{"compound": "PtNiSi₂", "space_group": "No. 26", "method": "GGA-PBE", "remark": "doubtful: the k-mesh, or the interpolation on it, may be too coarse", "electronic density of states at the Fermi level N(EF) [states/eV per atom]": 0.248}
{"compound": "AuAgHg₂", "space_group": "No. 25", "method": "vdW-DF-cx", "electronic density of states at the Fermi level N(EF) [states/eV per atom]": 0.334}
{"compound": "IrNiSi", "space_group": "No. 216", "method": "vdW-DF-cx", "electronic density of states at the Fermi level N(EF) [states/eV per atom]": 0.787, "mean carrier speed at the Fermi energy [10⁵ m/s]": 3.794}
{"compound": "Sn₄CuAu₃", "space_group": "No. 164", "system": "-1% (0001) biaxial strain", "method": "PW91", "electronic density of states at the Fermi level N(EF) [states/eV per atom]": 0.347}